{"formula": "Mn2O3", "sg": "R-3", "xc": "r2SCAN+U", "calculated density [g cm⁻³]": 5.11, "formation energy with respect to competing phases [meV per atom]": 29, "experimental value": "Mn2O3 (cubic, Ia-3): density 4.81 g/cm³ (specific gravity)"}
{"formula": "GdB2", "sg": "P6/mmm", "xc": "r²SCAN", "calculated density [g cm⁻³]": 7.96, "formation energy with respect to competing phases [meV per atom]": 64, "energy of cohesion [eV/atom]": 5.99, "N(EF) [per eV per atom]": 0.42, "experimental value": "density 7.96 g/cm³ (AlB2 type, calculated from lattice constants)"}
{"formula": "Zn2AuInO4", "sg": "R-3m", "xc": "HSE", "calculated min. direct gap [eV]": 2.28, "calculated E_gap with SO coupling [eV]": 1.05}
{"formula": "MgCo2O3", "sg": "Cmcm", "xc": "r2SCAN+U", "cell volume per atom [Å³/atom]": 10}
{"formula": "La3Fe4Sn13", "sg": "Pm-3n", "xc": "r²SCAN", "cell volume per atom [Å³/atom]": 24}
{"formula": "FeOsO4", "sg": "Cmmm", "xc": "r²SCAN", "cell volume per atom [Å³/atom]": 11}
{"formula": "InZr2SiN5", "sg": "P2/c", "xc": "r²SCAN", "calculated density [g cm⁻³]": 5.90, "formation energy with respect to competing phases [meV per atom]": 31, "energy of cohesion [eV/atom]": 5.97}
{"formula": "SiP2N4S", "sg": "Pc", "xc": "r2SCAN+rVV10", "calculated bandgap energy [eV]": 3.1}
{"formula": "LaGaTe3", "sg": "Pnma", "xc": "r2SCAN+rVV10", "magnetic moment per atom [μ_B/atom]": 0.0}
{"formula": "FeO", "sg": "P21/c", "xc": "r²SCAN", "calculated density [g cm⁻³]": 5.37, "formation energy with respect to competing phases [meV per atom]": 187, "energy of cohesion [eV/atom]": 5.00, "experimental value": "FeO (Fm-3m): cohesive energy 933 kJ/mol (internal energy at 298 K, from thermochemical data); FeO (wüstite, Fm-3m): density 5.7 g/cm³"}
{"formula": "YCo3Ti2N4", "sg": "R-3m", "xc": "r²SCAN", "heat of formation [eV/atom]": -0.8}
{"formula": "Pr2Mn4GeSiC2", "sg": "Amm2", "xc": "r²SCAN", "remark": "4f moments left out", "max. atomic moment [Bohr magnetons]": 2.62, "Js [T]": 0.00, "magnitude of the spin polarisation P at the Fermi energy [%]": 0.00, "energetic preference for ferromagnetism over the lowest-lying alternative ordering [meV per magnetic atom]": -100.6}
{"formula": "Ge3MoO8", "sg": "C2/m", "case": "(201) surface", "xc": "r²SCAN", "surface energy σ [J/m^2]": 1.2}
{"formula": "Sc6Ir2B", "sg": "Immm", "xc": "r²SCAN", "calculated bandgap energy [eV]": 0.0}
{"formula": "CoAl2", "sg": "C2/m", "xc": "r²SCAN", "heat of formation [eV/atom]": -0.3}
{"formula": "GeSeS", "sg": "I41/acd", "xc": "r2SCAN+rVV10", "magnetic moment per atom [μ_B/atom]": 0.0}